Simulation summary

DFT-r2SCAN gives a Zn atom (bonded to 4 O; 3.25 Å from the defect) at an O vacancy (charge +2; the missing O was bonded to 2 In, 1 Ga and 1 Zn; nearest metals Zn at 2.5 Å, In at 2.5 Å, Ga at 2.7 Å, In at 2.8 Å and Zn at 3.1 Å) in amorphous-phase InGaZnO$_{4}$ (remark: such values missed their lab check; a learned potential made the glass) a quadrupole coupling C_Q of ⁶⁷Zn of 18.3 MHz and a field-gradient asymmetry η of 0.22.
HSE06 on r2SCAN geometries predicts that a Zn atom (bonded to 4 O at 1.94 to 2.07 Å) in amorphous In-Ga-Zn oxide (In:Ga:Zn = 1:1:4) (defect-free, quenched sample 2) (remark: such values missed their lab check; a learned potential made the glass) has a quadrupole coupling C_Q of ⁶⁷Zn of -19.1 MHz.